First-principles data

AlInGa2O6 (R3), Hg substituting for Al, 1 in 4
functional: HSE06
calculated max. energy gap near EF: 2.657 eV
calculated ε(lowest unoccupied) − ε(highest occupied): 0.000 eV
total spin magnetic moment of the cell: 1 μB
maximum local spin moment: 0.191 μB

WMoSSe₃ (#156), neutral sulfur vacancy, 24-atom simulation cell
functional: GFN1-xTB (tight binding)
remark: doubtful: it relaxed to a cell whose proportions differ from the given one's by over 8%
calculated max. energy gap near EF: 0.351 eV
calculated ε(lowest unoccupied) − ε(highest occupied): 0.351 eV

WMoSe3Te (P3m1)
functional: HSE06@PBE
calculated max. energy gap near EF: 0.991 eV
calculated ε(lowest unoccupied) − ε(highest occupied): 0.991 eV

CdZnAl₄O₈ (#8), neutral aluminum vacancy (site 2 of 4), 28-atom simulation cell
functional: PBEsol
calculated max. energy gap near EF: 1.961 eV
calculated ε(lowest unoccupied) − ε(highest occupied): 0.000 eV

Sb₄S₃Te₃, ultrathin sheet
functional: SCAN
calculated max. energy gap near EF: 0.677 eV
calculated ε(lowest unoccupied) − ε(highest occupied): 0.677 eV

SnSi₄Ge₅ (#119)
functional: PBE
calculated max. energy gap near EF: 0.286 eV
calculated ε(lowest unoccupied) − ε(highest occupied): 0.286 eV

kochkarite (PbBi₄Te₇), neutral tellurium vacancy (site 3 of 4), 36-atom simulation cell
functional: HSE06@PBE
calculated max. energy gap near EF: 0.564 eV
calculated ε(lowest unoccupied) − ε(highest occupied): 0.564 eV
measured: undoped PbBi4Te7 (P-3m1): band gap = 0.2 eV

ZnO (#136), with +3% equibiaxial strain applied parallel to (001)
functional: HSE06+D4
calculated max. energy gap near EF: 2.363 eV
calculated ε(lowest unoccupied) − ε(highest occupied): 2.363 eV
measured: unstrained ZnO (phase not stated): band gap = 3.2 eV (probably optical gap)

InAl3AsPSb2 (Pmm2), Te substituting for As, 1 in 4
functional: PBE+D3
calculated max. energy gap near EF: 0.607 eV
calculated ε(lowest unoccupied) − ε(highest occupied): 0.000 eV

PbZnS₂ (#166), indium dopant on a lead site, (0001) biaxial strain ε∥ = -4.5% (ordered-cell indexing), 1 of 8 sublattice sites
functional: LDA
remark: doubtful: the moment doesn't fit the electron count, so bands are partly filled on this k-mesh
calculated max. energy gap near EF: 0.383 eV
calculated ε(lowest unoccupied) − ε(highest occupied): 0.000 eV

InGaP₂ (#160), -1% in-plane biaxial strain, (0001)-oriented (pseudocubic {111})
functional: PBE
calculated max. energy gap near EF: 0.643 eV
calculated ε(lowest unoccupied) − ε(highest occupied): 0.643 eV
measured: unstrained Ga0.5In0.5P (alloy, F-43m): band gap = 1.9 eV (298 K, direct, random alloy (disordered Ga/In))

Sc₃Al₂N₅ (#166)
functional: AM05
calculated max. energy gap near EF: 0.240 eV
calculated ε(lowest unoccupied) − ε(highest occupied): 0.240 eV